Calculated properties

Within r2SCAN+rVV10, a rearranged form of bare C54-TiSi2(001), after adsorbing 7.7 F per nm² (1.57 nm² cell) (remark: a rebuilt layer, which a real surface needn't reach; from a provisional projection) is found to have a mean F–Ti bond ICOHP for added F coordinated by 1 Si and 1 Ti atoms of -1.69 eV, a mean fluorine–titanium bond order ICOBI for newly added fluorine bonded to 1 silicon and 1 titanium of 0.17, a F–Si ICOHP averaged over added F coordinated to 1 Si and 1 Ti of -7.73 eV and a mean ICOBI bond order per F–Si bond for added F bonded to 1 Si and 1 Ti of 0.57. Within r2SCAN-D4//ωB97X-D3(BJ), the gas-phase oxidative addition Rh(C2H4)Cp + HBr → RhH(C2H4)CpBr (remark: the same calculation in ωB97M-V missed its lab check on transition metals' reaction enthalpies) is found to have a heat of reaction ΔH at 298 K of -174.4 kJ/mol. A Ni-for-Al substitution (NiAl) in tetragonal ordered AlSb₀.₅As₀.₅ [No. 115] (chemically ordered alloy) was studied in r2SCAN+rVV10 with HSE06 band edges (remark: spin-orbit coupling matters here, and is left out; less sure for a partly filled d or f shell; this method missed its lab check), where its transition level ε(+/0) measured from the VBM equals 0.15 eV, its transition level ε(+/0) measured down from the CBM equals 1.18 eV, its transition level ε(0/−) measured from the VBM equals 0.56 eV and its transition level ε(0/−) measured down from the CBM equals 0.78 eV. Within r2SCAN+rVV10, the reaction O-H* + O-Zr(C5H5)(NMe2)2* → (O)2Zr(C5H5)(NMe2)* + HNMe2 (later ligand exchange; following O-H* + ZrCp(NMe2)3 → O-Zr(C5H5)(NMe2)2* + HNMe2; the grafted Zr is bonded to two O of the surface) on hydroxylated m-HfO₂(1̄11) with 2.3 terminal and 2.3 bridging OH groups per nm² (cell cross-section 1.31 nm² parallel to the surface) is found to have a R(H-N) in the transition-state geometry, new bond of 1.37 angstrom, a transition-state interatomic distance of the O–H bond broken in the reaction of 1.17 angstrom, a transition-state interatomic distance of the Hf–N bond broken in the reaction of 3.60 angstrom, a transition-state interatomic distance of the Zr–N bond broken in the reaction of 2.25 angstrom and a lower limit of the transition-state imaginary frequency of 698 cm^-1. Within r2SCAN+rVV10, one CO2 molecule in Si₃₀B₈O₇₂ model of borosilicate glass with four B for every 15 Si (at rest in the deepest energy well of a single cell, centered 2.96 Å from the closest atom of the undisturbed matrix, with a closest contact of 2.79 Å between O and B) (remark: the glass is a bond-switching model) is found to have a 7th highest harmonic eigenfrequency of the guest with the glass immobilised of 80 cm^-1, a 8th highest harmonic eigenfrequency of the guest with the glass immobilised of 60 cm^-1 and a 9th highest harmonic eigenfrequency of the guest with the glass immobilised of 40 cm^-1. Within r2SCAN, an O atom (bonded to 2 Hf at 2.04 to 2.09 Å and 2 Zr at 2.21 to 2.48 Å; 2.5 Å from the defect's centre; 4.0 Å into the orthorhombic Hf0.5Zr0.5O2 from the electrode's outer plane that the polarization points towards) at an O vacancy (3.9 Å into the orthorhombic Hf0.5Zr0.5O2 from the electrode's outer plane that the polarization points towards) in a stack of orthorhombic Hf₀.₅Zr₀.₅O₂ sandwiched between two TiN(111) electrodes with 5.6 extra O/nm² (remark: one small model of the interface; the oxide has a head-to-head domain wall) is found to have a Bader atomic charge Q_B(O) in the electronic ground state of -1.36 e. An O atom (bonded to 2 In and 2 Zn; 3.95 Å from the defect) at an O vacancy holding one H (charge -1; as H on metal; the missing O was bonded to 2 In and 2 Zn; nearest metals Zn at 1.7 Å, Zn at 2.0 Å, In at 2.1 Å, In at 2.1 Å and In at 3.1 Å) in amorphous In-Ga-Zn oxide (In:Ga:Zn = 1:1:2) was studied in r2SCAN (remark: not checked against measurements; a learned potential made the glass; it may ionize in a larger cell; metals trap two of the electrons, and in HSE06 such forms are almost never as stable as charge +1; without the cell's charged background, about 0.2 eV higher per unit of positive charge; with the core hole its sign may differ), where its initial-state O 1s core-level shift (CLS) from the mean O binding energy in the defect-free film equals -0.49 eV and its change in the atom's initial-state O 1s binding energy on introducing the defect equals -0.08 eV. Within r2SCAN, Inᵢ diffusion in hexagonal Ti₂AlC [No. 194] is found to have an In magnetic moment in the lowest-energy configuration of 0 μ_B, a ground-state relaxation volume of 16.4 Å3, a nearest indium-titanium separation in the lowest-energy state of 2.89 angstrom and a nearest indium-aluminum separation in the lowest-energy state of 3.05 angstrom.